Simulation summary

r²SCAN run on Ca4IrO6 (space group R-3c), iridium-site molybdenum, substituted fraction x = 1/4 finished: cell length a = 9.317 Å, cell length c = 11.21 Å, average bond length at the dopant site (6 nearest neighbors) = 1.927 Å, ΔV_atom/V_atom = 0.585 %
r²SCAN run on PdBiSe (space group P213), palladium-site nickel, substituted fraction x = 1/8 finished: cell length a = 6.464 Å, average bond length at the dopant site (6 nearest neighbors) = 2.591 Å, ΔV_atom/V_atom = -1.527 %